Simulation summary

compound; symmetry; functional; remark; result
SrCaZn2Sn2; P-3m1, trigonal; r²SCAN; -; "avg. Bader charge (Sr) 1.40 e; avg. Bader charge (Ca) 1.41 e; avg. Bader charge (Zn) -0.24 e; avg. Bader charge (Sn) -1.17 e"
Ba2In6Sn; P-3m1; r²SCAN; -; "electric field gradient Vzz at Ba 0.48 ×10²¹ V/m²; ηQ(Ba) 0.00; magnitude of the Ba quadrupole coupling constant 2.74 MHz; highest Ba NQR frequency 1.37 MHz; electric field gradient Vzz at In 9.00 ×10²¹ V/m²; ηQ(In) 0.68"
MgTiIr2; P4/mmm, tetragonal; r²SCAN; -; "dNN(Ti–Ir) 2.64 Å; dNN(Mg–Ir) 2.72 Å"
RhPdAl4; C2/m, monoclinic; r²SCAN; -; "lightness (L*) 76; redness (a*) 4; b* coordinate in CIELAB colour space -2; chroma in the CIE L*a*b* colour space 4"
AgRhSe2; P63/mmc; r²SCAN; -; "G 18.3 GPa; elastic modulus (E) 51.2 GPa; Poisson's ratio σ 0.39; mass density 6.86 g/cm^3; incompressibility K 76.3 GPa; elastic anisotropy index Aᵁ 8.5"
ZrCrMn; Pm, monoclinic; r²SCAN; -; "dNN(Cr–Mn) 2.51 Å; dNN(Cr–Cr) 2.52 Å; dNN(Mn–Mn) 2.52 Å; dNN(Zr–Mn) 2.95 Å"
KZnSb; P-6m2, hexagonal; r²SCAN+rVV10 shifted to the HSE06 gap; -; "long-wavelength limit of the optical refractive index n∞ 2.95; electronic dielectric constant 8.73; index of refraction at 589 nm 3.32; long-wavelength birefringence 1.074; birefringence at 589 nm 1.376; absorption threshold for vertical transitions at α = 1 μm⁻¹ 1.42 eV"
HfNbNiSi2; C2/m, monoclinic; r²SCAN; -; "G 107 GPa; elastic modulus (E) 271 GPa; Poisson's ratio σ 0.27; mass density 8.67 g/cm^3; incompressibility K 193 GPa; elastic anisotropy index Aᵁ 0.23"
Tl3CmCl6; P2_1/c, monoclinic; r²SCAN+rVV10; -; enthalpy of formation -1.76 eV atom⁻¹
palladium diarsenide (PdAs2); C2/c, monoclinic; r²SCAN; -; enthalpy of formation -0.33 eV atom⁻¹
Zr3Co8Ga; R3m, rhombohedral; r²SCAN; metallic, and in good metals electrons carry most of the heat; "K/μ 3.60; speed of longitudinal sound waves 5.15 km s⁻¹; transverse sound velocity 2.32 km s⁻¹; Debye sound velocity vD 2.62 km s⁻¹; Debye temperature (ΘD) 327 K; κL,min 0.96 W/mK"
Na7BiO6; C2/m; r²SCAN; -; cell volume per atom 13.8 Å³/atom
Bi2ZnS4; C2/m, monoclinic; r²SCAN; -; "G 11.7 GPa; elastic modulus (E) 31.3 GPa; Poisson's ratio σ 0.33; mass density 6.09 g/cm^3; incompressibility K 31.1 GPa; elastic anisotropy index Aᵁ 8.0"
CdCl2·2H2O; C2/m, monoclinic; r²SCAN+rVV10; -; "electric field gradient Vzz at Cd -2.62 ×10²¹ V/m²; ηQ(Cd) 0.50; electric field gradient Vzz at O -16.2 ×10²¹ V/m²; ηQ(O) 0.60; magnitude of the O quadrupole coupling constant 10.0 MHz; highest O NQR frequency 2.83 MHz"
Zr3Ru2IrGa3; P-62m; r²SCAN; -; "elastic stiffness C11 255 GPa; elastic stiffness C12 134 GPa; elastic stiffness C13 146 GPa; elastic stiffness C33 186 GPa; elastic stiffness C44 74.9 GPa"
RbAgPuCl6; P-31c; r²SCAN+U; -; "Rb 4p orbital occupancy per atom 6.0; band center ε_4p − E_VBM of occupied Rb states -9.53 eV; Ag 4d orbital occupancy per atom 9.9; band center ε_4d − E_VBM of occupied Ag states -1.46 eV; Pu 6d orbital occupancy per atom 2.2; Pu 5f orbital occupancy per atom 4.8"